First-principles data

Calculations on VW3Se8 (space group Pmm2, no. 25) with optPBE-vdW yield an electronic DOS in a window of about ±0.4 eV centered on the Fermi energy of 0.355 states/eV per atom.
Calculations on La9Fe2Sn3 (space group P-3m1, no. 164) with r²SCAN yield an electronic DOS in a window of about ±0.4 eV centered on the Fermi energy of 0.716 states/eV per atom.
Calculations on Au2Co2TeO6 (space group C2/m, no. 12) (+4.5% biaxial strain parallel to (010)) with optB86b-vdW+SOC yield an electronic DOS in a window of about ±0.4 eV centered on the Fermi energy of 0.567 states/eV per atom, a maximum atom-resolved spin moment of 2.530 μB and a largest single-atom μ_orb (magnitude) of 0.212 μB.
Calculations on CoIr3Ge2 (space group P3m1) with OFR2 yield an electronic DOS in a window of about ±0.4 eV centered on the Fermi energy of 0.532 states/eV per atom, a spin polarization near the Fermi level of -10.56 % and a maximum atom-resolved spin moment of 1.317 μB.
Calculations on CoPd2NiSi4 (space group Pm, no. 6) (-1% biaxial strain parallel to (001)) with GGA-PBEsol yield an electronic DOS in a window of about ±0.4 eV centered on the Fermi energy of 0.281 states/eV per atom, a strain-induced change in total energy of 2.884 meV/atom and an average in-plane stress (σ_xx + σ_yy)/2 (tensile > 0) of -3.467 GPa.
With MS1, we obtain for Mg2ScPd9 (space group R-3m, no. 166) (at the lattice parameters of Mg2ScNi9) an electronic DOS in a window of about ±0.4 eV centered on the Fermi energy of 0.472 states/eV per atom.
Calculations on Cr2OTeBr2 (space group Pmmn, no. 59) (1 GPa) with rVV10 yield an electronic DOS in a window of about ±0.4 eV centered on the Fermi energy of 0.517 states/eV per atom, a spin polarization near the Fermi level of 84.71 % and a maximum atom-resolved spin moment of 3.067 μB.
With HSE, we obtain for Mg8Pt4Pd2ZnAu (space group P2/m, no. 10) an electronic DOS in a window of about ±0.4 eV centered on the Fermi energy of 0.298 states/eV per atom.
Calculations on Ta11NbCr4 (space group Pm-3m, no. 221) (+2% [111] uniaxial strain, lateral dimensions fixed) with GGA-PBEsol yield an electronic DOS in a window of about ±0.4 eV centered on the Fermi energy of 1.232 states/eV per atom, a strain-induced change in total energy of 5.135 meV/atom and a uniaxial tensile stress (negative in compression) of 5.201 GPa.
Calculations on VNiSi (space group Pnma, no. 62) ([001]–[100] shear strain: +2.25%) with TASK yield an electronic DOS in a window of about ±0.4 eV centered on the Fermi energy of 0.697 states/eV per atom.
With HSE, we obtain for NaLuRhSb (space group P-43m, no. 215) an electronic DOS in a window of about ±0.4 eV centered on the Fermi energy of 0.155 states/eV per atom.
With HSE12s, we obtain for Rh4Ir6NiRu (space group P-1, no. 2) an electronic DOS in a window of about ±0.4 eV centered on the Fermi energy of 0.804 states/eV per atom.
Calculations on Sr2NiO2Br2 (space group I4/mmm, no. 139) (FM state) with r²SCAN+D3(BJ) yield an electronic DOS in a window of about ±0.4 eV centered on the Fermi energy of 0.254 states/eV per atom, a spin polarization near the Fermi level of -62.44 % and a maximum atom-resolved spin moment of 1.081 μB.
Calculations on Mo3RuIrPt (space group Amm2, no. 38) (16 GPa) with GGA-PBEsol yield an electronic DOS in a window of about ±0.4 eV centered on the Fermi energy of 0.733 states/eV per atom.
Calculations on NbMoRu2Co2 (space group Cm, no. 8) with r²SCAN yield an electronic DOS in a window of about ±0.4 eV centered on the Fermi energy of 1.016 states/eV per atom.
Calculations on Au3Ag4Cu2In3 (space group P3m1) with HSE yield an electronic DOS in a window of about ±0.4 eV centered on the Fermi energy of 0.229 states/eV per atom.
Calculations on IrAuCd2In2 (space group P4/mmm) with OFR2 yield an electronic DOS in a window of about ±0.4 eV centered on the Fermi energy of 0.456 states/eV per atom.
With HISS, we obtain for Y5O7 (space group C2/m) an electronic DOS in a window of about ±0.4 eV centered on the Fermi energy of 0.095 states/eV per atom.
Calculations on MnAlSn (space group P4/nmm, no. 129) (udud magnetic order) with r²SCAN yield an electronic DOS in a window of about ±0.4 eV centered on the Fermi energy of 0.453 states/eV per atom and a maximum atom-resolved spin moment of 3.417 μB.
Calculations on Mo2Re2S7Se (space group P3m1) (at 0.5 GPa) with HSE06+D3(BJ) yield an electronic DOS in a window of about ±0.4 eV centered on the Fermi energy of 0.370 states/eV per atom.
Calculations on Hf2ZrVSe8 (space group C2/m, no. 12) with BEEF-vdW yield an electronic DOS in a window of about ±0.4 eV centered on the Fermi energy of 0.375 states/eV per atom, a spin polarization near the Fermi level of 69.17 % and a maximum atom-resolved spin moment of 1.319 μB.
With r²SCAN, we obtain for SrCa2Pt9 (space group R-3m, no. 166) (at the lattice parameters of SrCa2Ni9) an electronic DOS in a window of about ±0.4 eV centered on the Fermi energy of 0.400 states/eV per atom.
With r²SCAN+D3(BJ), we obtain for NbS2 (space group C2/m, no. 12) (remark: doubtful: the cell's symmetry or starting geometry may have kept it from a lower structure) an electronic DOS in a window of about ±0.4 eV centered on the Fermi energy of 0.517 states/eV per atom.
Calculations on IrCo2Pt2 (space group P4/n, no. 85) with r²SCAN yield an electronic DOS in a window of about ±0.4 eV centered on the Fermi energy of 0.955 states/eV per atom, a spin polarization near the Fermi level of -36.73 % and a maximum atom-resolved spin moment of 2.116 μB.
With BEEF-vdW, we obtain for Ir4Pt6Ni2CuAu3 (space group P1) (at 6 GPa) an electronic DOS in a window of about ±0.4 eV centered on the Fermi energy of 1.204 states/eV per atom.
Calculations on Mg4Hg2STe5 (space group P3m1, no. 156) with optB88-vdW yield an electronic DOS in a window of about ±0.4 eV centered on the Fermi energy of 0.365 states/eV per atom.
Calculations on Sc8Au6CdIn (space group C2/m, no. 12) with GGA-PBEsol yield an electronic DOS in a window of about ±0.4 eV centered on the Fermi energy of 0.871 states/eV per atom.
With GGA-PBEsol, we obtain for Sr2AgHgBi2 (space group P3m1, no. 156) (+1.5% biaxial strain in (0001), no Poisson relaxation) an electronic DOS in a window of about ±0.4 eV centered on the Fermi energy of 0.324 states/eV per atom, a strain-induced change in total energy of 4.752 meV/atom and an average in-plane stress (σ_xx + σ_yy)/2 (tensile > 0) of 1.538 GPa.
Calculations on NbSe3 (space group P2_1/m, no. 11) with r²SCAN+D3(BJ) (remark: doubtful) yield an electronic DOS in a window of about ±0.4 eV centered on the Fermi energy of 0.289 states/eV per atom.
With HSE06+D3(BJ), we obtain for Sn5SSe5Te4 (space group P3m1) (+2% biaxial strain in the (0001) plane) an electronic DOS in a window of about ±0.4 eV centered on the Fermi energy of 0.120 states/eV per atom.
Calculations on Fe5Ni6Al (space group Immm, no. 71) with BLYP yield an electronic DOS in a window of about ±0.4 eV centered on the Fermi energy of 0.804 states/eV per atom, a spin polarization near the Fermi level of -35.46 % and a maximum atom-resolved spin moment of 2.575 μB.
Calculations on TaSiC2 (space group P3m1, no. 156) with GGA-PBEsol yield an electronic DOS in a window of about ±0.4 eV centered on the Fermi energy of 0.333 states/eV per atom.